Computed values

PBEsol predicts that GdScIr4 [F-43m] has a rise of pressure for each kelvin at fixed volume and 300 K by PBEsol of 5.15 MPa/K.
PBEsol predicts that monoclinic Ba₂B₇O₈N₃ [C2] has a rise of pressure for each kelvin at fixed volume and 300 K by PBEsol of 1.18 MPa/K.
PBEsol gives trigonal Nb₂TiEuN₄ [P3̄m1] a rise of pressure for each kelvin at fixed volume and 300 K by PBEsol of 5.00 MPa/K.
PBEsol gives dolomite-type SrSnB₂O₆ [R3̄] a rise of pressure for each kelvin at fixed volume and 300 K by PBEsol of 1.44 MPa/K.
PBEsol gives Al4CO4 [Cc] a rise of pressure for each kelvin at fixed volume and 300 K by PBEsol of 0.96 MPa/K.
PBEsol predicts that orthorhombic NiTc₅Y₃Si₆ [F222] has a rise of pressure for each kelvin at fixed volume and 300 K by PBEsol of 3.06 MPa/K.